{"compound": "Li₄Mn₃NiO₈", "space_group": "R-3m", "method": "LDA", "remark": "not the ground state", "total magnetic moment per atom [μ_B/atom]": 0.56}
{"compound": "AlBN₂", "space_group": "P3m1", "method": "PBEsol", "average ε∞": 4.876}
{"compound": "CsCu2Cl3", "space_group": "Cmcm", "method": "PBEsol", "harmonic mean of the directional hole effective masses [m_0]": 3.079}
{"compound": "GaAlN₂", "space_group": "R3m", "method": "LDA", "minimum optical phonon frequency ω_min at the Γ point (imaginary modes negative) [cm^-1]": 179.7}
{"compound": "ZnSnBr₆", "system": "2D slab, +2% biaxial strain in its plane", "method": "RPBE+D3", "remark": "doubtful: the differences between the cells may be largely numerical noise or rounding", "harmonic mean of the directional hole effective masses [m_0]": 2.335}
{"compound": "nickel chloride", "space_group": "P-3m1", "method": "HSEsol", "total magnetic moment per atom [μ_B/atom]": 0.67}
{"compound": "Hf2SSe3", "system": "sheet, +6% biaxial strain in its plane", "method": "CHGNet 0.3.0 (machine-learned potential)", "strain energy [meV atom⁻¹]": 33.60, "mean in-plane 2D stress (positive = tensile) [N/m]": 2.364}
{"compound": "AlBSb₂", "space_group": "R3m", "system": "+1.5% biaxial strain in the (0001) plane", "method": "r2SCAN", "theoretical electronic band gap [eV]": 0.00}
{"compound": "BaCeO₂F₂", "space_group": "R3m", "system": "+1% biaxial strain in the (10-10) plane, other dimensions held", "method": "PET-OMat-S (machine-learned potential)", "strain energy [meV atom⁻¹]": 1.928, "mean in-plane normal stress in the tension-positive convention [GPa]": 1.754}
{"compound": "SnBi₂Te₄", "space_group": "I-4m2", "method": "LDA", "remark": "doubtful: it includes the strain energy of another functional's geometry", "E_f [eV atom⁻¹]": -0.09, "experiment": "SnBi2Te4 (R-3m): formation enthalpy -0.2524 eV/atom (298 K, EMF)"}
{"compound": "TiSnS₄", "space_group": "P2/m", "method": "r2SCAN+rVV10", "D(E) averaged from about 0.2 eV below to about 0.2 eV above EF [states/eV per atom]": 0.091}
{"compound": "Ga2ScBN4", "space_group": "Cm", "method": "LDA", "E_f [eV atom⁻¹]": -0.96}
{"compound": "Dy2IrNi", "space_group": "Fm-3m", "method": "PBEsol", "cell length a [Å]": 6.674, "crystal density [g/cm3]": 12.87, "mean nearest-neighbour distance [Å]": 2.890}
{"compound": "Ti₂CdPb", "space_group": "Pmmm", "system": "+1.5% biaxial strain in the (001) plane", "method": "PET-OMAD-S (machine-learned potential)", "minimum optical phonon frequency ω_min at the Γ point (imaginary modes negative) [cm^-1]": 86.55}
{"compound": "GaAl4As5", "space_group": "R3m", "method": "PBEsol", "harmonic mean of the directional hole effective masses [m_0]": 0.193}
{"compound": "SrPb₂TeO₆", "space_group": "Fm-3m", "method": "WC", "theoretical electronic band gap [eV]": 2.06}
{"compound": "MgZn5Sb4", "space_group": "P-42m", "system": "at 3 GPa", "method": "LDA", "atomic volume [Å3/atom]": 23.3}
{"compound": "Na₂TaNbO₆", "space_group": "Amm2", "method": "HSE06@PBE", "theoretical smallest valence-to-conduction band gap at the same k-point [eV]": 5.811}
{"compound": "Ba₅Ti₄VO₁₅", "space_group": "Cmmm", "method": "PBE+U", "largest local magnetic moment (spin contribution) [μB]": 1.100}
{"compound": "Sc2AgAl", "space_group": "F-43m", "method": "rev-vdW-DF2", "D(E) averaged from about 0.2 eV below to about 0.2 eV above EF [states/eV per atom]": 1.435, "avg. Fermi velocity vF [10⁵ m/s]": 1.501}
{"compound": "gallium phosphide", "method": "PBE", "VRH Poisson's ratio": 0.224, "empirical Vickers hardness estimate [GPa]": 7.593, "longitudinal wave velocity of the polycrystalline aggregate [km s⁻¹]": 6.002, "transverse wave speed cT in a polycrystalline solid [km s⁻¹]": 3.581, "Debye temperature derived from elastic moduli [K]": 425.6, "experiment": "Poisson's ratio 0.31 (single crystal), Knoop hardness 945 kgf/mm² (300 K), longitudinal speed of sound 6.33 km/s, transverse speed of sound 3.75 km/s, Debye temperature 446 K (sphalerite)"}
{"compound": "AgGaVO₄", "space_group": "Imma", "method": "PBE+U", "largest local magnetic moment (spin contribution) [μB]": 1.090}
{"compound": "gallium antimonide", "method": "PET-MAD-S 1.6 (machine-learned potential)", "atomic volume [Å3/atom]": 28.9}
{"compound": "Mo₂S₃Se", "system": "2D slab, +0.5% biaxial strain in its plane", "method": "PBEsol", "strain energy [meV atom⁻¹]": 0.622, "mean in-plane 2D stress (positive = tensile) [N/m]": 0.814}
{"compound": "HfZrGe₂O₈", "space_group": "P-4m2", "method": "MACE-MPA-0 (machine-learned potential)", "minimum optical phonon frequency ω_min at the Γ point (imaginary modes negative) [cm^-1]": -83.73}
{"compound": "InSn₃", "space_group": "Fm-3m", "method": "WC", "D(E) averaged from about 0.2 eV below to about 0.2 eV above EF [states/eV per atom]": 0.580, "avg. Fermi velocity vF [10⁵ m/s]": 10.71}
{"compound": "CSi₉", "space_group": "I-4", "system": "+4.5% shear strain between [100] and [001]", "method": "r2SCAN", "strain energy [meV atom⁻¹]": 11.14, "σ_shear [GPa]": 4.496}
{"compound": "TiCo₂Bi", "space_group": "Fm-3m", "method": "LDA", "crystal density [g/cm3]": 11.22, "mean nearest-neighbour distance [Å]": 2.621, "cell length a [Å]": 6.053, "⟨dNN⟩ (Bi site, 8-fold coordination) [Å]": 2.621}
{"compound": "A15 niobium-germanium", "space_group": "Pm-3n", "method": "SCAN", "remark": "doubtful: it includes the strain energy of another functional's geometry", "E_f [eV atom⁻¹]": -0.36}
{"compound": "GaAlPSb", "space_group": "Pmm2", "method": "SCAN", "electron effective mass m* [m_0]": 0.16}
{"compound": "HfTi₂V₃N₆", "space_group": "C2/m", "system": "-2% uniaxial strain along [001]", "method": "r2SCAN", "cell length a [Å]": 9.821, "unit-cell edge length b [Å]": 3.015, "cell length c [Å]": 8.319, "crystal density [g/cm3]": 7.561, "mean nearest-neighbour distance [Å]": 2.039, "minimum distance from Ti to its nearest neighbors [Å]": 2.037}
{"compound": "indium(I) iodide", "space_group": "F-43m", "method": "PET-OMAD-S (machine-learned potential)", "relative energy E_rel (reference: Cmcm structure) [meV atom⁻¹]": 208.8}